Computed values

PET-OMat-S (machine-learned potential) run on trigonal Sn3Mn2La9 (space group P-3m1) finished: VRH shear modulus G = 19.85 GPa, Young's modulus E in the Hill approximation = 51.00 GPa, C11 = 67.37 GPa, C12 = 27.55 GPa, C13 = 23.65 GPa, C33 = 70.76 GPa
PBEsol run on trigonal Tl2PdF6 (space group P-3m1) finished: VRH shear modulus G = 10.25 GPa, Young's modulus E in the Hill approximation = 27.63 GPa, C11 = 53.59 GPa, C12 = 28.47 GPa, C13 = 20.35 GPa
Stillinger-Weber (force field) run on Hg3Zn2STe4 (space group R3m) finished: VRH shear modulus G = 15.23 GPa, Young's modulus E in the Hill approximation = 41.30 GPa, C11 = 64.25 GPa, C12 = 36.80 GPa, C13 = 37.04 GPa, C33 = 82.12 GPa
MACE-MPA-0 (machine-learned potential) run on cubic Ir7Fe (space group Fm-3m) (remark: not the ground state) finished: VRH shear modulus G = 214.0 GPa, Young's modulus E in the Hill approximation = 539.2 GPa, C11 = 603.1 GPa, C12 = 259.2 GPa, C44 = 247.8 GPa, Poisson's ratio (Voigt–Reuss–Hill average) = 0.260
MACE-MPA-0 (machine-learned potential) run on TiTa2Fe3 (space group P4/mmm) finished: VRH shear modulus G = 76.61 GPa, Young's modulus E in the Hill approximation = 203.3 GPa, C11 = 293.7 GPa, C12 = 136.0 GPa, C13 = 151.2 GPa, C33 = 297.5 GPa
PET-OMat-S (machine-learned potential) run on cubic MgNiAs (space group F-43m), using the NiZnAs cell parameters finished: VRH shear modulus G = 49.35 GPa, Young's modulus E in the Hill approximation = 130.0 GPa, C11 = 177.4 GPa, C12 = 88.76 GPa, C44 = 53.02 GPa, Poisson's ratio (Voigt–Reuss–Hill average) = 0.317
PET-MAD-S 1.6 (machine-learned potential) run on orthorhombic Pb2AsP (space group Amm2) finished: VRH shear modulus G = 23.04 GPa, Young's modulus E in the Hill approximation = 59.10 GPa, Poisson's ratio (Voigt–Reuss–Hill average) = 0.283, longitudinal sound speed in the polycrystalline material = 3.047 km s⁻¹, vt (polycrystal) = 1.677 km s⁻¹, ΘD (elastic) = 187.0 K
PET-OMat-S (machine-learned potential) run on tetragonal Ir2PdCu3Fe6 (space group P4/mmm) finished: VRH shear modulus G = 84.09 GPa, Young's modulus E in the Hill approximation = 213.6 GPa, C11 = 300.0 GPa, C12 = 51.69 GPa, C13 = 121.6 GPa, C33 = 204.6 GPa
SevenNet-0+D3(BJ) (machine-learned potential) run on monoclinic C5H4I2OS2 (space group C2/c) finished: VRH shear modulus G = 6.21 GPa, Young's modulus E in the Hill approximation = 16.49 GPa, Poisson's ratio (Voigt–Reuss–Hill average) = 0.328
SevenNet-l3i5 (machine-learned potential) run on Sr4CaTe5 (space group R-3m) finished: VRH shear modulus G = 15.80 GPa, Young's modulus E in the Hill approximation = 40.84 GPa, C11 = 52.96 GPa, C12 = 20.94 GPa, C13 = 25.00 GPa, C33 = 47.71 GPa
MACE-MPA-0 (machine-learned potential) run on trigonal Al6Cu2CoIr (space group P-3m1), ordering with P-3m1 symmetry, 33% of pairs unlike finished: VRH shear modulus G = 76.94 GPa, Young's modulus E in the Hill approximation = 194.0 GPa, ω_max(Γ) of the simulation cell = 370.8 1/cm, configurational energy (P3m1 ordering taken as zero) = -0.343 meV atom⁻¹, Poisson's ratio (Voigt–Reuss–Hill average) = 0.261, longitudinal sound speed in the polycrystalline material = 6.265 km s⁻¹
PET-OMat-S (machine-learned potential) run on Tl2GeTe (space group I-42d) finished: VRH shear modulus G = 13.85 GPa, Young's modulus E in the Hill approximation = 35.71 GPa, C11 = 38.49 GPa, C12 = 23.27 GPa, C13 = 22.36 GPa, C33 = 41.13 GPa
SevenNet-0 (machine-learned potential) run on tetragonal AlZnCo2Ir2Ti2 (space group P-4m2) finished: VRH shear modulus G = 34.33 GPa, Young's modulus E in the Hill approximation = 97.33 GPa, C11 = 267.0 GPa, C12 = 141.4 GPa, C13 = 187.0 GPa, C33 = 207.9 GPa
PBEsol run on rhombohedral BiY3O6 (space group R-3) finished: VRH shear modulus G = 54.50 GPa, Young's modulus E in the Hill approximation = 144.7 GPa, C11 = 215.4 GPa, C12 = 87.61 GPa, C13 = 113.5 GPa
MACE-MPA-0 (machine-learned potential) run on tetragonal AlInB2N4 (space group I-42m) finished: VRH shear modulus G = 109.8 GPa, Young's modulus E in the Hill approximation = 283.3 GPa, C11 = 307.2 GPa, C12 = 163.7 GPa, C13 = 177.2 GPa, C33 = 389.4 GPa
PET-OMat-S (machine-learned potential) run on tetragonal AuCoBa2N (space group P4/mmm) finished: VRH shear modulus G = 26.99 GPa, Young's modulus E in the Hill approximation = 70.68 GPa, C11 = 103.3 GPa, C12 = 30.59 GPa, C13 = 23.93 GPa, C33 = 217.0 GPa
PET-MAD-S 1.6 (machine-learned potential) run on rhombohedral Zn6HgS7 (space group R3m) finished: VRH shear modulus G = 29.26 GPa, Young's modulus E in the Hill approximation = 77.23 GPa, C11 = 115.4 GPa, C12 = 49.77 GPa, C13 = 44.59 GPa, C33 = 135.0 GPa
EAM (force field) run on tetragonal Cu3AgCo3 (space group I4mm) finished: VRH shear modulus G = 40.46 GPa, Young's modulus E in the Hill approximation = 109.8 GPa, C11 = 187.2 GPa, C12 = 69.44 GPa, C13 = 121.0 GPa, C33 = 168.3 GPa
MACE-MPA-0 (machine-learned potential) run on cubic CoIrZrHf (space group F-43m) (remark: not the ground state) finished: VRH shear modulus G = 40.53 GPa, Young's modulus E in the Hill approximation = 112.4 GPa, C11 = 208.3 GPa, C12 = 144.7 GPa, C44 = 47.67 GPa, Poisson's ratio (Voigt–Reuss–Hill average) = 0.387
PBEsol run on triclinic AlGaHgSe3Te (space group P1) finished: VRH shear modulus G = 18.99 GPa, Young's modulus E in the Hill approximation = 48.16 GPa, Poisson's ratio (Voigt–Reuss–Hill average) = 0.268, longitudinal sound speed in the polycrystalline material = 3.211 km s⁻¹, vt (polycrystal) = 1.807 km s⁻¹
PET-OMat-S+D3(BJ) (machine-learned potential) run on cubic HgCaKSb (space group P-43m) finished: VRH shear modulus G = 21.02 GPa, Young's modulus E in the Hill approximation = 50.17 GPa, C11 = 56.04 GPa, C12 = 12.88 GPa, C44 = 20.66 GPa, Poisson's ratio (Voigt–Reuss–Hill average) = 0.193
PET-OMat-S (machine-learned potential) run on rhombohedral Pb7S5Se2 (space group R-3m) finished: VRH shear modulus G = 25.22 GPa, Young's modulus E in the Hill approximation = 64.37 GPa, C11 = 79.64 GPa, C12 = 25.82 GPa, C13 = 37.96 GPa, C33 = 68.43 GPa
r2SCAN run on Cu2ZnIn2Se5 (space group Cm) finished: VRH shear modulus G = 24.40 GPa, Young's modulus E in the Hill approximation = 64.66 GPa, Poisson's ratio (Voigt–Reuss–Hill average) = 0.325, longitudinal sound speed in the polycrystalline material = 4.100 km s⁻¹, vt (polycrystal) = 2.087 km s⁻¹, ΘD (elastic) = 240.7 K
r2SCAN run on FeIn3 (space group P42/mnm) (remark: doubtful: a missing or small moment may come from starting with too little spin, or none) finished: VRH shear modulus G = 50.16 GPa, Young's modulus E in the Hill approximation = 126.0 GPa, C11 = 150.2 GPa, C12 = 57.65 GPa, C13 = 62.27 GPa
r2SCAN run on orthorhombic HgCd2O3 (space group Imm2) finished: VRH shear modulus G = 9.96 GPa, Young's modulus E in the Hill approximation = 28.94 GPa, Poisson's ratio (Voigt–Reuss–Hill average) = 0.453, longitudinal sound speed in the polycrystalline material = 3.885 km s⁻¹, vt (polycrystal) = 1.136 km s⁻¹, ΘD (elastic) = 150.0 K
EAM (force field) run on rhombohedral Cu3WTi3 (space group R3m) finished: VRH shear modulus G = 34.57 GPa, Young's modulus E in the Hill approximation = 94.10 GPa, C11 = 170.7 GPa, C12 = 81.94 GPa, C13 = 76.80 GPa, C33 = 206.6 GPa
PET-MAD-S 1.6 (machine-learned potential) run on monoclinic MoBa3O6 (space group C2/m) finished: VRH shear modulus G = 25.16 GPa, Young's modulus E in the Hill approximation = 69.50 GPa, Poisson's ratio (Voigt–Reuss–Hill average) = 0.381, longitudinal sound speed in the polycrystalline material = 4.694 km s⁻¹, vt (polycrystal) = 2.057 km s⁻¹, ΘD (elastic) = 269.6 K
MACE-MPA-0 (machine-learned potential) run on hexagonal In2NiIrMg4 (space group P-6m2), using the Mg4IrPtIn2 cell parameters finished: VRH shear modulus G = 24.89 GPa, Young's modulus E in the Hill approximation = 65.57 GPa, C11 = 102.5 GPa, C12 = 69.73 GPa, C13 = 21.25 GPa, C33 = 113.3 GPa
EAM (force field) run on fcc platinum finished: VRH shear modulus G = 62.13 GPa, Young's modulus E in the Hill approximation = 173.6 GPa, C11 = 341.8 GPa, C12 = 250.0 GPa, C44 = 76.08 GPa, Poisson's ratio (Voigt–Reuss–Hill average) = 0.397; vs expt.: shear modulus 60.9 GPa (annealed), Young's modulus 168 GPa (fcc), C11 346.7 GPa (fcc, 298 K), C12 251 GPa (fcc), C44 76.5 GPa (fcc), Poisson's ratio 0.39 (fcc, 293 K)
PBEsol run on tetragonal GaCo4 (space group I4/m) finished: VRH shear modulus G = 79.35 GPa, Young's modulus E in the Hill approximation = 211.5 GPa, C11 = 300.6 GPa, C12 = 154.2 GPa, C13 = 179.4 GPa, C33 = 267.1 GPa
SevenNet-l3i5 (machine-learned potential) run on tetragonal SnGeS2 (space group P4/mmm) finished: VRH shear modulus G = 27.79 GPa, Young's modulus E in the Hill approximation = 72.15 GPa, C11 = 95.59 GPa, C12 = 63.66 GPa, C13 = 20.83 GPa, C33 = 134.3 GPa
r2SCAN+D3(BJ) run on monoclinic C6At6 (space group P21/c) finished: VRH shear modulus G = 10.03 GPa, Young's modulus E in the Hill approximation = 25.49 GPa, Poisson's ratio (Voigt–Reuss–Hill average) = 0.270, longitudinal sound speed in the polycrystalline material = 2.154 km s⁻¹, vt (polycrystal) = 1.208 km s⁻¹